Simulation summary

| compound | symmetry | case | method | result |
|---|---|---|---|---|
| C4HfSc5 | C2/m | - | r²SCAN | ΔE_f -0.68 eV per atom |
| Aurivillius-phase Bi2O9W2 | Pbcn | - | r2SCAN+rVV10 | incompressibility 78 GPa |
| chalcopyrite cadmium tin diphosphide | I-42d | - | r2SCAN+rVV10 | incompressibility 68 GPa |
| Co4Fe3Ge2 | P-3m1 | - | Meep, on r2SCAN | ER of the wire-grid polarizer (WGP) at 193 nm 26.0 dB; wire grid polarizer transmission (193 nm) 28 % |
| O8Sn3Ti | Immm | - | HSE | volume 11.6 Å^3/atom |
| NbBO4 | I41/amd | - | a fit to the RPA's screening (on r2SCAN's bands) | range-separation parameter 1.50 Å⁻¹ |
| Bi3InS6 | P2_1/m | spin-paired calculation | r2SCAN+rVV10 | ΔE_f -0.52 eV per atom |
| Ca2V2O7 (calcium pyrovanadate) | P-1 | - | G0W0 from r2SCAN | minimum vertical band gap from one-shot GW with spin-orbit coupling 5.21 eV; smallest vertical gap minus band gap by single-shot GW including spin-orbit effects 0.04 eV |